Calculated properties

Task: estimate the DFT-r2SCAN result for hexagonal GaGeMn4 in #187.
Answer: G 50 GPa and Young's modulus E 126 GPa

Task: estimate the DFT-PBEsol result for cubic MnMo in #227.
Answer: G 107 GPa and Young's modulus E 279 GPa

Task: estimate the r²SCAN+rVV10 result for MgTi3Mn2Pd2 in P4/mmm.
Answer: G 62 GPa and Young's modulus E 163 GPa

Q: What does DFT-r2SCAN give for tetragonal Al7Co2Fe5 in #123?
A: The G is 101 GPa and the Young's modulus E is 245 GPa.

Task: estimate the DFT-r2SCAN result for orthorhombic Ba3P4 in #43.
Answer: G 21 GPa and Young's modulus E 53 GPa

Q: What does r²SCAN+U give for tetragonal FeNi4O5 in #87?
A: The G is 95 GPa and the Young's modulus E is 247 GPa.

Task: estimate the DFT-r2SCAN result for hexagonal AuCoO2 in #194.
Answer: G 75 GPa and Young's modulus E 201 GPa

Q: What does DFT-r2SCAN give for orthorhombic K2O6RuTa in #65?
A: The G is 127 GPa and the Young's modulus E is 314 GPa.

Q: What does DFT-r2SCAN give for Cd2Nb2O6F in Fd-3m?
A: The G is 65 GPa and the Young's modulus E is 169 GPa.

Task: estimate the r²SCAN+rVV10 result for Y2SnSe4 in Cmc21.
Answer: G 23 GPa and Young's modulus E 58 GPa

Q: What does DFT-r2SCAN give for tetragonal AgNaO2Sb2Th2 in #115?
A: The G is 43 GPa and the Young's modulus E is 110 GPa.

Task: estimate the r²SCAN+rVV10 result for monoclinic AsLi5O in #12.
Answer: G 40 GPa and Young's modulus E 92 GPa